Calculated properties

formula	space group	system	functional	E_vac − E_CBM [eV]
ZrGeTe4(110) surface	Cmc2_1	7.7 Å slab	PBE	4.31